[RPBE ΔSCF on r2SCAN+rVV10 geometries] bare TiN (100) substrate, surface Ti atom (bonded to 5 N, and to Br of the adsorbate; level with the adsorbate-free surface's top heavy atom) beside adsorbed atomic Br, coverage 0.86 per nm² (remark: its lab check passed, but had no case like this; its calibration, in a metal, may not carry over): core-level Ti 2p3/2 binding energy (from the Fermi level, calibrated to one measured line) = 455.11 eV
[r²SCAN] sandwich of non-crystalline Ta2O5 between TiN(001) slabs (oxygen content raised by 5.2 atoms per nm²), Ti atom (bonded to 4 O at 1.82 to 2.06 Å and 1 N at 1.95 Å; bonded to the added O; 1.9 Å into the amorphous Ta2O5 from the electrode's outer plane) at interstitial O (1.8 Å into the amorphous Ta2O5 from the electrode's outer plane) in a stack (remark: one small model of the interface; includes a wider rearrangement of the stack; atoms move off their sites): Bader charge of Ti (ground state) = 2.25 e, gain of electrons on the atom with a core hole (in the bands within about 1 eV of the Fermi level) = 0.93
[r2SCAN with half a core hole] amorphous oxide of Ga and Zn in the atomic ratio 1:5, O atom (neighbours Ga at 1.83 Å (which has 4 O), Zn at 1.93 Å (4 O), Zn at 1.94 Å (4 O)), defect-free, quenched sample 2, 1 eV broadening, energy scale calibrated to ZnO's measured peak (remark: such values missed their lab check; a learned potential made the glass): onset of the O K-edge absorption (where the cross-section reaches 0.25 Mb) = 532.03 eV, centroid of the O K-edge absorption (over 528 to 548 eV) = 539.08 eV, peak energy of the O K-edge absorption (1st of 4 peaks) = 534.7 eV, peak energy of the O K-edge absorption (2nd of 4 peaks) = 537.4 eV, peak energy of the O K-edge absorption (3rd of 4 peaks) = 542.2 eV, peak energy of the O K-edge absorption (4th of 4 peaks) = 545.3 eV
[r2SCAN+rVV10] Y/F co-doped BaZrO3 perovskite (1 Y replacing Zr and 1 F replacing O per 8 f.u.), lowest arrangement found, stress-free, space group Cm (remark: not checked against measurements): share of O in the valence band edge = 0.99, share of Zr in the conduction band edge = 0.89, share of Ba in the conduction band edge = 0.06
[r2SCAN on HSE06 geometries] GaP (gallium phosphide), Li_Ga, charge -1, spin 1/2, about C3v symmetry: net spin on all the Ga atoms = 0.06 electrons, net spin on all the Li atoms = 0.05 electrons, net spin on all the P atoms = 0.89 electrons
[GGA-PBEsol] monoclinic HfO2 in P21/c, P_O, threefold O site, charge +1, P relaxed off the site, like an interstitial beside a vacancy: on-site force constant of P (softest direction) = 9.5 eV/Å², on-site force constant of P (intermediate direction) = 13.4 eV/Å², on-site force constant of P (stiffest direction) = 25.7 eV/Å²
[r2SCAN-D4//ωB97X-D3(BJ)] the gas-phase ligand exchange Ta(CH3)3Cl2 + GeH4 → TaH(CH3)3Cl + GeH3Cl (remark: not checked against measurements): activation enthalpy at 298 K (from separated reactants, singlet path) = 129.2 kJ/mol
[ωB97M-V/SMD//B3LYP-D4] aqueous-phase Si–N bond scission in the SiCN cluster model Si(CH3)2(NH2)-NHSiH3 by HF in the presence of H3PO4, 3 further explicit waters, etchant at 1 mol/L, its parts already together, associative path (remark: this method missed its lab check; the vibrations don't confirm a saddle): Gibbs energy of the third transition state relative to the separated reactants (Si-N breaks, 25 °C) = -29.8 kJ/mol
[RPBE on rescaled r2SCAN geometries] TiSi2 in Cmcm, I migration by the interstitial mechanism, at rest I takes a site of Si and pushes that atom out (remark: not checked against measurements; the lowest interstitial has a host atom off its site, which may take a high barrier to reach; the small cell strains the interstitial, raising its energy; the small cell strains the saddle, raising its energy; a lower path may have been missed; reaching this path from the most stable site may cost more): migration barrier for diffusion in three dimensions (without zero-point energy) = 2.88 eV, migration barrier for diffusion in three dimensions (with zero-point energy from r2SCAN) = 2.88 eV
[r²SCAN] amorphous oxide of In and Ga in the atomic ratio 1:5, O atom (bonded to 1 In and 2 Ga; 3.07 Å from the defect) at an O vacancy (charge 0; the missing O was bonded to 3 Ga; nearest metals Ga at 1.7 Å, Ga at 2.2 Å, Ga at 2.2 Å, Ga at 3.4 Å and Ga at 3.5 Å) (remark: not checked against measurements; a learned potential made the glass; includes a lasting rearrangement of the glass; with the core hole its sign may differ): initial-state O 1s binding-energy shift (relative to its element's mean in the defect-free film) = -0.51 eV, initial-state O 1s binding-energy shift (relative to the same atom without the defect) = 0.35 eV
[r²SCAN] Hf in P63/mmc, Ga substituting for Hf at the I2 intrinsic stacking fault on (0001) (remark: this method missed its lab check): change in the fault energy per 1% of sites (estimated for a dilute random solution) = -19.5 mJ/m²
[r2SCAN+rVV10 + transition-state theory with a kT/h prefactor] normal Al-O bond in the near-interface region of the Al2O3/4H-SiC(0001) stack, 1.3 Å into the amorphous Al2O3 from interface 1, the Si face, (0001), of 4H-SiC against Al2O3, total charge 0, reaction: Al-O + H2O → Al-OH + H-O (remark: one path at one site in one model; an end point may not be fully relaxed; r2SCAN's zero-point terms may not suit the hybrids; not checked against measurements): log10 of the zero-point-corrected forward rate per second (at 125 °C) = -2.3, log10 of the zero-point-corrected forward rate per second (at 400 °C) = 4.1, log10 of the zero-point-corrected reverse rate per second (at 125 °C) = 10.3, log10 of the zero-point-corrected reverse rate per second (at 400 °C) = 11.6